Calculated properties

| formula | symmetry | system | functional | remark | total spin moment m_s of the cell [μ_B] | largest local magnetic moment (spin contribution) [μ_B] |
|---|---|---|---|---|---|---|
| MnBi2Te4 | P-1 | neutral Mn vacancy (site 2 of 2), 28-atom cell | PBEsol | not the ground state | 13 | 4.042 |
| In₈Te₂Se₃S₃ | Pm, no. 6 | substitutional Ge on the In site (site 3 of 8), 1 in 16 | rVV10 | doubtful: the moment doesn't fit the electron count, so bands are partly filled on this k-mesh | 0.623 | 0.067 |
| In₅GaN₆ | P2, no. 3 | substitutional Zn on the In site (site 2 of 3), 1 in 10 | r²SCANh | doubtful | 0.250 | 0.041 |
| ZrVO₄ | P2/c, no. 13 | neutral Cu in an interstitial position, 24-atom cell | r²SCAN+D3(BJ)-ATM | - | 5 | 1.385 |